Task: estimate the rVV10 result for a Ta-for-Zr substitution in Hf3ZrS7Te [No. 156] (substituted fraction x = 1/4).
Answer: density of states within about 0.4 eV of the Fermi level 0.243 states/eV per atom

Task: estimate the r2SCAN result for NbNO [No. 109].
Answer: transverse speed of sound in a polycrystal 3.513 km/s and elastic Debye temperature 498.4 K

Task: estimate the r2SCAN result for the SrHOBr(010) surface [No. 12] (film thickness 6.4 Å).
Answer: ionization energy 5.91 eV

Task: estimate the r2SCAN result for In substituting for Ge in Sc4GeTe3 [Cmmm] (1 in 4).
Answer: substitution energy 1.55 eV

Q: What does PBEsol+DMFT give for a F-for-S substitution in Ti4C2SSe [No. 187] (substituted fraction x = 1/4)?
A: The largest lasting moment of a d shell in the paramagnet is 0.094 μB and the largest instantaneous moment of a d shell is 1.561 μB.

Task: estimate the r2SCAN result for the (101) surface of ZrTaC2 [P4/nmm] (9.1 Å film).
Answer: density of states within about 0.2 eV of the Fermi level 0.230 states/eV per atom

Task: estimate the HSE06 result for the Rh3Ga(100) surface [No. 59] (film thickness 8.7 Å).
Answer: work function 4.66 eV

Task: estimate the HLE17 result for the wurtzite-derived beryllium silicon nitride(010) surface (film thickness 11.5 Å).
Answer: electron affinity 3.63 eV

Q: What does MACE-MPA-0 (machine-learned potential) give for the (10-10) surface of ScGaAl2O6 [P-3m1] (5.4 Å film)?
A: The surface energy is 0.90 J/m².

Q: What does HSE06 give for a Bi-for-Se substitution (next to 6 Sn) in Sn2GeSeTe2 [No. 156] (substituted fraction x = 1/6) (remark: doubtful: it includes the strain energy of another functional's geometry)?
A: The substitution energy is 1.46 eV.

Task: estimate the HSE06 result for W substituting for Mo (site 2 of 2) in Cu3Mo2O9 [P-1] (1 in 4).
Answer: lattice constant a 7.375 Å, lattice constant b 8.071 Å, lattice constant c 8.251 Å, mean distance from the doped site to its 4 nearest neighbours 1.769 Å and change in volume per atom 0.310 %

Task: estimate the N12 result for In3Ga2N2Sb3 [No. 5].
Answer: volume 23.0 Å³ per atom

Task: estimate the r2SCAN result for Ba3Ag4Sn2 [No. 12].
Answer: bulk modulus 38 GPa

Q: What does PET-OMat-S (machine-learned potential) give for Ag2SiS3 [No. 36]?
A: The lowest optical phonon at the zone centre (negative if imaginary) is 31.68 cm⁻¹.

Task: estimate the PBEsol result for the BaSrCdPBi(100) surface [No. 36] (film thickness 6.9 Å).
Answer: electron affinity 3.31 eV

Q: What does HSE06 give for MgNb2Ir3 [No. 123]?
A: The density of states within about 0.4 eV of the Fermi level is 0.605 states/eV per atom.

Task: estimate the LDA result for Pb3SnTeSSe2 [No. 12] (remark: doubtful: it includes the strain energy of another functional's geometry).
Answer: energy of mixing from Pb3SnS2Se2 and Pb3SnTe2Se2 in the R-3m structure 24.78 meV/atom

Task: estimate the PBEsol result for the (001) surface of FeTi2O5 [Cmcm] (20.0 Å film).
Answer: surface energy 1.14 J/m²

Q: What does MS-PBEl give for the Zr3O2(10-11) surface [No. 167] (film thickness 11.5 Å)?
A: The density of states within about 0.2 eV of the Fermi level is 0.495 states/eV per atom.

Q: What does LDA give for a neutral Ga vacancy (site 2 of 4) in Ga4N3P [R3m] (32-atom cell)?
A: The density of states within about 0.4 eV of the Fermi level is 0.202 states/eV per atom.

Task: estimate the SevenNet-l3i5 (machine-learned potential) result for the (100) surface of MgRh2Ni [I-4m2] (7.5 Å film).
Answer: surface energy 1.48 J/m²

Task: estimate the r2SCAN result for Au substituting for Ir in VIr3 [Pm-3m] (1 in 24).
Answer: lattice constant a 3.818 Å, mean distance from the doped site to its 12 nearest neighbours 2.744 Å and change in volume per atom 0.650 %

Q: What does r2SCAN+SOC give for a W-for-Bi substitution in La8Bi3Te4Se [No. 166] (substituted fraction x = 1/6) (remark: doubtful: it includes the strain energy of another functional's geometry)?
A: The substitution energy is 5.01 eV.

Q: What does PET-OMat-S (machine-learned potential) give for the MnAlSi(110) surface [No. 107] (film thickness 10.6 Å)?
A: The surface energy is 1.71 J/m².